Q: What does r2SCAN+U give for CoMn2O6 in C2/m?
A: The mean atomic volume is 9.4 Å3/atom.

Task: estimate the HSEsol result for CsGaSe2 in I-4m2.
Answer: magnetic moment per atom 0.00 μB per atom